r2SCAN gives Tb4Mg3Co2 [P2/m] a mean Bader atomic volume of terbium of 23.3 Å^3, a mean Bader atomic volume of magnesium of 23.4 Å^3 and a mean Bader atomic volume of cobalt of 26.9 Å^3.
r²SCAN+rVV10 predicts that tetragonal Ca2AuBi [P4/mmm, #123] has a mean Bader atomic volume of calcium of 14.5 Å^3, a mean Bader atomic volume of gold of 35.0 Å^3 and a mean Bader atomic volume of bismuth of 41.5 Å^3.
r2SCAN predicts that orthorhombic LiZn(SO4)F [Pnma, #62] has a mean Bader atomic volume of lithium of 3.1 Å^3, a mean Bader atomic volume of zinc of 8.9 Å^3, a mean Bader atomic volume of sulfur of 3.4 Å^3, a mean Bader atomic volume of oxygen of 14.4 Å^3 and a mean Bader atomic volume of fluorine of 13.5 Å^3.
r2SCAN gives orthorhombic Mg(BH4)2 [F222, #22] a mean Bader atomic volume of magnesium of 5.5 Å^3, a mean Bader atomic volume of boron of 3.8 Å^3 and a mean Bader atomic volume of hydrogen of 10.8 Å^3.
r²SCAN+rVV10 predicts that tetragonal BiOI [P4/nmm, #129] has a mean Bader atomic volume of bismuth of 19.4 Å^3, a mean Bader atomic volume of oxygen of 12.6 Å^3 and a mean Bader atomic volume of iodine of 41.6 Å^3.
r2SCAN predicts that tetragonal Mg7Zn [I4/mmm, #139] has a mean Bader atomic volume of magnesium of 17.6 Å^3 and a mean Bader atomic volume of zinc of 46.8 Å^3.
r²SCAN+rVV10 gives C5H13ClN2O2 [P21] a mean Bader atomic volume of carbon of 7.1 Å^3, a mean Bader atomic volume of hydrogen of 4.7 Å^3, a mean Bader atomic volume of oxygen of 16.3 Å^3, a mean Bader atomic volume of nitrogen of 12.8 Å^3 and a mean Bader atomic volume of chlorine of 35.2 Å^3.
r²SCAN+rVV10 gives monoclinic Cu2SnTe3 [Cc, #9] a mean Bader atomic volume of copper of 16.9 Å^3, a mean Bader atomic volume of tin of 26.6 Å^3 and a mean Bader atomic volume of tellurium of 36.3 Å^3.
r2SCAN predicts that rhombohedral Fe6CoGe [R-3m, #166] has a mean Bader atomic volume of iron of 11.3 Å^3, a mean Bader atomic volume of cobalt of 12.0 Å^3 and a mean Bader atomic volume of germanium of 14.6 Å^3.
r²SCAN+U predicts that monoclinic HgV4O10 [C2/m, #12] has a mean Bader atomic volume of mercury of 24.1 Å^3, a mean Bader atomic volume of vanadium of 6.9 Å^3 and a mean Bader atomic volume of oxygen of 14.3 Å^3.
r²SCAN+rVV10 predicts that orthorhombic GaTeBr [Cmc21, #36] has a mean Bader atomic volume of gallium of 16.6 Å^3, a mean Bader atomic volume of tellurium of 38.6 Å^3 and a mean Bader atomic volume of bromine of 37.4 Å^3.
r2SCAN predicts that monoclinic La2InGa2 [C2/m, #12] has a mean Bader atomic volume of lanthanum of 26.4 Å^3, a mean Bader atomic volume of indium of 27.0 Å^3 and a mean Bader atomic volume of gallium of 26.4 Å^3.
r2SCAN gives orthorhombic EuCoAs2 [Cmcm, #63] a mean Bader atomic volume of europium of 18.8 Å^3, a mean Bader atomic volume of cobalt of 12.8 Å^3 and a mean Bader atomic volume of arsenic of 21.9 Å^3.
r2SCAN gives cubic TaFeOsAl [F-43m, #216] a mean Bader atomic volume of tantalum of 12.4 Å^3, a mean Bader atomic volume of iron of 13.6 Å^3, a mean Bader atomic volume of osmium of 24.3 Å^3 and a mean Bader atomic volume of aluminum of 5.1 Å^3.
r2SCAN gives tetragonal La2ScAgO [P4/mmm, #123] a mean Bader atomic volume of lanthanum of 25.7 Å^3, a mean Bader atomic volume of scandium of 18.0 Å^3, a mean Bader atomic volume of silver of 34.1 Å^3 and a mean Bader atomic volume of oxygen of 12.8 Å^3.
r2SCAN predicts that monoclinic Ba8MgAu2 [C2/m, #12] has a mean Bader atomic volume of barium of 42.7 Å^3, a mean Bader atomic volume of magnesium of 71.1 Å^3 and a mean Bader atomic volume of gold of 51.6 Å^3.
r2SCAN predicts that LaMn2PN [Cmcm] has a mean Bader atomic volume of lanthanum of 19.3 Å^3, a mean Bader atomic volume of manganese of 12.0 Å^3, a mean Bader atomic volume of phosphorus of 21.1 Å^3 and a mean Bader atomic volume of nitrogen of 13.4 Å^3.
r2SCAN predicts that tetragonal Ir8Pd [I4/mmm, #139] has a mean Bader atomic volume of palladium of 13.2 Å^3 and a mean Bader atomic volume of iridium of 14.4 Å^3.
r2SCAN predicts that tetragonal SrHfPt [P4/nmm, #129] has a mean Bader atomic volume of strontium of 22.8 Å^3, a mean Bader atomic volume of hafnium of 16.9 Å^3 and a mean Bader atomic volume of platinum of 41.8 Å^3.
r2SCAN predicts that orthorhombic Sr3Rh2Zn9 [Immm, #71] has a mean Bader atomic volume of strontium of 18.8 Å^3, a mean Bader atomic volume of rhodium of 21.4 Å^3 and a mean Bader atomic volume of zinc of 19.6 Å^3.
r2SCAN predicts that orthorhombic MnPd14Ge [Amm2, #38] has a mean Bader atomic volume of manganese of 10.4 Å^3, a mean Bader atomic volume of palladium of 15.3 Å^3 and a mean Bader atomic volume of germanium of 13.4 Å^3.
r2SCAN predicts that tetragonal LaFeRuP2 [I-4m2, #119] has a mean Bader atomic volume of lanthanum of 21.4 Å^3, a mean Bader atomic volume of iron of 11.4 Å^3, a mean Bader atomic volume of ruthenium of 16.1 Å^3 and a mean Bader atomic volume of phosphorus of 18.0 Å^3.
r2SCAN gives tetragonal TmNi2Ge2 [I4/mmm, #139] a mean Bader atomic volume of thulium of 15.3 Å^3, a mean Bader atomic volume of nickel of 13.6 Å^3 and a mean Bader atomic volume of germanium of 17.6 Å^3.
r2SCAN predicts that orthorhombic Fe5Co3 [Cmmm, #65] has a mean Bader atomic volume of iron of 11.1 Å^3 and a mean Bader atomic volume of cobalt of 11.9 Å^3.
r2SCAN gives tetragonal Ti5B2As [I4/mcm, #140] a mean Bader atomic volume of titanium of 11.1 Å^3, a mean Bader atomic volume of boron of 14.0 Å^3 and a mean Bader atomic volume of arsenic of 23.9 Å^3.
r2SCAN gives monoclinic Au2GaAl [P21/c, #14] a mean Bader atomic volume of gold of 25.8 Å^3, a mean Bader atomic volume of gallium of 16.4 Å^3 and a mean Bader atomic volume of aluminum of 7.0 Å^3.
r2SCAN predicts that NaIn(SeO3)2 [Pnma] has a mean Bader atomic volume of sodium of 9.7 Å^3, a mean Bader atomic volume of indium of 11.6 Å^3, a mean Bader atomic volume of selenium of 15.6 Å^3 and a mean Bader atomic volume of oxygen of 15.4 Å^3.
r2SCAN predicts that pyrochlore Nd2Tc2O7 has a mean Bader atomic volume of neodymium of 15.9 Å^3, a mean Bader atomic volume of technetium of 11.0 Å^3 and a mean Bader atomic volume of oxygen of 12.7 Å^3.
r2SCAN gives Au8InGe2 [C2/m] a mean Bader atomic volume of gold of 19.3 Å^3, a mean Bader atomic volume of indium of 15.8 Å^3 and a mean Bader atomic volume of germanium of 15.5 Å^3.
r2SCAN predicts that orthorhombic ZrAuZn2 [Cmcm, #63] has a mean Bader atomic volume of zirconium of 15.3 Å^3, a mean Bader atomic volume of gold of 23.4 Å^3 and a mean Bader atomic volume of zinc of 14.6 Å^3.
r2SCAN predicts that hexagonal NiCu3 [P63/mmc, #194] has a mean Bader atomic volume of nickel of 11.3 Å^3 and a mean Bader atomic volume of copper of 11.1 Å^3.
r2SCAN gives Sr3In2Si4 [C2/m] a mean Bader atomic volume of strontium of 20.3 Å^3, a mean Bader atomic volume of indium of 24.7 Å^3 and a mean Bader atomic volume of silicon of 30.3 Å^3.